DFT results

We ran r2SCAN on HSE06 geometries on manganese at the zirconium position (Mn_Zr) in monoclinic ZrO2 (charge -2, spin 5/2, about C1 symmetry, nucleus: O with 2 Zr at 1.97 to 2.08 Å and 1 Mn at 2.09 Å, 2.09 Å from the atom with the most spin) (remark: in a test radical the isotropic part was over 25% off the all-electron value) and found that its ¹⁷O isotropic hyperfine coupling constant is -9.05 MHz and its ¹⁷O anisotropic hfi parameter (A∥ − a)/2 is -1.24 MHz.
When random substitution of aluminum by tin in CuAl2 [I4/mcm, No. 140] (concentration 9% on the aluminum sublattice, 6.2 per 100 sites overall) is calculated with r2SCAN on PBEsol geometries, the rough proportion of the projected density of states (PDOS) at the Fermi energy due to copper is 50 %, the rough proportion of the projected density of states (PDOS) at the Fermi energy due to aluminum is 38 % and the rough proportion of the projected density of states (PDOS) at the Fermi energy due to tin is 12 %.